DFT results

Formula & System & Functional & Remark & Result \\
\hline
amorphous Si$_{3}$N$_{4}$ with 4.3×10¹⁴ cm⁻² NH$_{2}$ and 4.3×10¹⁴ cm⁻² NH & HfCl4 adsorbed on a full inhibitor layer of (3-aminopropyl)triethoxysilane (bound by APTES → SiC9H22NO3* + H*; 1.7 per nm²), less one molecule per cell,, in-plane cell area 1.16 nm² & transition-state theory on optB88-vdW//r2SCAN+rVV10 & not checked against measurements; one patch of a glass that a learned potential made; the slab has a lower form; with estimated vibrations & Arrhenius activation energy of molecular desorption (250 °C) 2.35 eV; log10 of the rate constant of molecular desorption in s⁻¹ (150 °C) -9.2; log10 of the rate constant of molecular desorption in s⁻¹ (250 °C) -3.8; log10 of the rate constant of molecular desorption in s⁻¹ (350 °C) -0.2 \\
clean (100) surface of TiN & reaction Ru(tmm)(CO)3 → Ru(tmm)(CO)2* + CO* (Ru(tmm)(CO)3 = tricarbonyl(trimethylenemethane)ruthenium) at a full inhibitor layer of butanoic acid (bound by nPrCOOH → C4H7O2* + ½ H2; 5.6 per nm²), 1.78 nm² surface unit cell, gas-phase pressure of 10 Pa & transition-state theory on optB88-vdW//r2SCAN+rVV10 & not checked against measurements; from a constrained structure, not a true saddle; with estimated vibrations & log10 of the reaction probability per collision (250 °C) -47.6 \\